Calculated properties

harmonic transition-state theory on r²SCAN+rVV10//rev-vdW-DF2 run on reaction RuCp2* + H* → Ru(Cp)* + CpH* on Ru(10-15) (remark: the same calculation in rev-vdW-DF2 missed its lab check on barriers; an adsorbate's ring lies on the surface, and has nearly left its metal; only an estimate, as no saddle converged) finished: lg(k_rev/s⁻¹) at 300 °C, site-normalised, unit coverages = -9.2
harmonic transition-state theory on r²SCAN+rVV10//rev-vdW-DF2 run on reaction Ir(cyclo[CCH2CH2CHCHCH2CH2CH])(Cp)* → Ir(Cp)* + cyclo[CCH2CH2CHCHCH2CH2CH]* on Ir(100) (remark: the same calculation in rev-vdW-DF2 missed its lab check on barriers; the saddle is mainly another motion than the bond's breaking; further bonds break past the saddle) finished: lg(k_rev/s⁻¹) at 300 °C, site-normalised, unit coverages = -0.5